At the HSE06 hybrid DFT level, a near-interface Ge dangling bond backed by three Ge, GeO₂ on Ge(001), model 2 (depth in Ge = 0.0 Å, relative to interface 2) (remark: one site in one model; one charge is only metastable; this method failed its lab check on Si and SiC) shows a vertical level above valence band of Ge (charge +1 to 0) of 0.05 eV, a relaxation energy after the vertical transition (charge +1 to 0) of 0.42 eV and a mass-weighted displacement ΔQ between the charge states (+1/0) of 7.7 amu^½ Å.